DFT results

Au2Bi [Fd-3m] was studied in r2SCAN+D4, where its magnetic moment equals 0.00 μ_B/atom.
Within r²SCAN, tetragonal GaZrN₂ [P4/mmm, tetragonal] is found to have a magnetic moment of 0.00 μ_B/atom.
trigonal Zn₃MnS₄ [P3m1, trigonal] was studied in r²SCAN, where its magnetic moment equals 0.00 μ_B/atom.
Within r²SCAN, hexagonal Mg₃BN₃ [P6₃cm, hexagonal] is found to have a magnetic moment of 0.00 μ_B/atom.